Compound; Space group; Case; Method; Result
ErFe2B2; I4/mmm; (100) face, film 7.1 angstroms in thickness; PBEsol+DMFT; "largest long-lived d-shell local moment in the paramagnetic state 0.986 Bohr magnetons; highest instantaneous on-site magnetic moment of the d electrons 1.906 Bohr magnetons; quasiparticle mass enhancement 2.200"
CaCuSb; P63/mmc; neutral Cu vacancy defect, 24 atoms per supercell, pure elements as reference; PET-OMat-S (machine-learned potential); energy of formation 0.1 eV
AuGaSe2; P42/m; neutral Au antisite on the Se site, 32-atom supercell; DD-r2SCANH; "calculated largest spacing between adjacent energy levels near the Fermi level 1.687 eV; total spin moment m_s of the cell 1 Bohr magnetons; maximum spin magnetic moment on a single atom 0.122 Bohr magnetons"
W4Pt5Cu; P4/mmm; (101) face, film 10.8 angstroms in thickness; LDA; calculated energy band gap 0.0 eV
IrRh8; I4/mmm; -; PET-OMAD-S (machine-learned potential); bulk modulus K 285 GPa
D019 MoIr3; -; substitutional Co on the Mo site, x_Co = 25%; HSE06; "density of states N(E) averaged over approximately E_F ± 0.4 eV 0.424 states/eV per atom; spin polarization near E_F -5.02 %; total spin moment m_s of the cell 3.89 Bohr magnetons; maximum spin magnetic moment on a single atom 2.581 Bohr magnetons"
Nb2W2Ge3Si5; Pmm2; neutral Nb vacancy defect (next to 2 Ge and 8 Si), 24 atoms per supercell, pure elements as reference; PET-OMat-S (machine-learned potential); energy of formation 3.8 eV
Ge2Si; C2; -; r2SCAN; "a-axis length 8.297 angstrom; cell parameter along the b axis 8.236 angstrom; lattice parameter c 7.017 angstrom"